{"formula": "GaAlGeO5", "sg": "Pnma", "case": "(015) surface", "xc": "DFT-r2SCAN", "ionisation energy [eV]": 7.3}
{"formula": "CrNi2P4W", "sg": "#59", "xc": "DFT-r2SCAN", "calculated density [g cm⁻³]": 7.57, "E_coh per atom [eV/atom]": 4.74, "density of states at the Fermi level [per eV per atom]": 0.343}